At the PBEsol level, SnGeSeS [Cm] (2 + 2 superlattice) shows an enthalpy of formation of -0.32 eV per atom.

According to LDA, tantalum nitride (Ta₂N) [R3̄m] has an enthalpy of formation of -1.01 eV per atom. When Ta2N (phase not stated) is measured, the formation enthalpy is -270.3 kJ/mol (298.15 K).

According to SevenNet-0 (machine-learned potential), Na2TaNbO6 [R3] has an enthalpy of formation of -2.57 eV per atom.

At the PET-OMat-S (machine-learned potential) level, NbMoCr₂Al₂C₂ [P3m1] (2/2 superlattice) shows an enthalpy of formation of -0.25 eV per atom.

According to MACE-MPA-0+D3(BJ) (machine-learned potential), sodium lithium tantalum oxide (NaLiTa₂O₆) [R3] has an enthalpy of formation of -2.87 eV per atom.

At the PBE level, bismuth scandium oxide (BiScO₃) [R3c] (remark: doubtful: it includes the strain energy of another functional's geometry) shows an enthalpy of formation of -2.35 eV per atom.

At the LDA level, a two-dimensional (2D) nanosheet of SrPbPI shows an enthalpy of formation of -1.00 eV per atom.

According to PET-OMat-S (machine-learned potential), HfTiTa₂Nb₂C₆ [P3m1] (1/1 superlattice) has an enthalpy of formation of -0.73 eV per atom.

At the PBEsol level, copper scandium aluminum oxide (Cu₂ScAlO₄) [P3̄m1] (1/1 superlattice) shows an enthalpy of formation of -2.21 eV per atom.

According to PBEsol, Zn₄S₂TeSe [P4̄m2] (2/2 superlattice) has an enthalpy of formation of -0.64 eV per atom.

At the PBE level, cobalt nickel telluride (CoNiTe₄) [P3̄m1] (1/1 superlattice) (remark: doubtful: it includes the strain energy of another functional's geometry) shows an enthalpy of formation of -0.20 eV per atom.

At the r2SCAN level, NaLiSb2Se4 [Pmm2] (3 + 3 superlattice) shows an enthalpy of formation of -0.69 eV per atom.

At the PBEsol level, AuNiPdSn intermetallic [P3m1] shows an enthalpy of formation of -0.07 eV per atom.

According to MACE-MPA-0 (machine-learned potential), a two-dimensional (2D) nanosheet of tungsten sulfide (WS₂) (remark: doubtful: it includes the strain energy of another functional's geometry) has an enthalpy of formation of -0.83 eV per atom.

According to MACE-MPA-0 (machine-learned potential), zinc blende SiGe [F4̄3m] has an enthalpy of formation of 0.03 eV per atom.

At the BLYP level, Ti₄CoNiCu₂ intermetallic [P4mm] (1/1 superlattice) (remark: doubtful: it includes the strain energy of another functional's geometry) shows an enthalpy of formation of -0.18 eV per atom.